Calculated properties

tetragonal Pb<sub>2</sub>TiTaO<sub>6</sub> (#123) (uniaxial [100] strain of +1%) was studied in PBEsol, where its density of states within about 0.2 eV of the Fermi level equals 0.293 states/eV per atom, its spin polarisation near the Fermi level equals 16.27 %, its energy relative to the unstrained cell equals 1.029 meV/atom and its uniaxial stress, positive in tension equals 2.834 GPa.
Within PW91, rhombohedral CaLu<sub>2</sub>ZrCu<sub>4</sub> (#166) is found to have a density of states within about 0.2 eV of the Fermi level of 0.759 states/eV per atom.
rhombohedral Ta<sub>5</sub>C<sub>2</sub>N<sub>3</sub> (#166) (under 8 GPa pressure) was studied in LDA, where its density of states within about 0.2 eV of the Fermi level equals 0.371 states/eV per atom.
Within PBEsol+U, SrMn2BiO6 (I4mm) (-3.6% uniaxial strain along [100]) is found to have a density of states within about 0.2 eV of the Fermi level of 0.107 states/eV per atom, a spin polarisation near the Fermi level of 100 % and a largest spin moment on one atom of 3.552 μB.